Computed values

Q: What does rev-vdW-DF2//r²SCAN+rVV10 give for an inhibitor layer of phenylphosphonic acid (bound by PhPO3H2 + OH* → PC6H6O3* + H2O) on methylated amorphous SiO2 (a model of SiOCH), with 2.8 Si-CH3 and 1.4 OH per nm² (1.45 nm² cell) (remark: r2SCAN+rVV10 missed its lab check on layers' densities and losses; another form might fill its gaps; one patch of a glass that a learned potential made; the slab may have a lower form; this layer may not form)?
A: The saturation coverage, until sites run out or further molecules gain over 0.6 eV less than the first is 0.7 molecules per nm².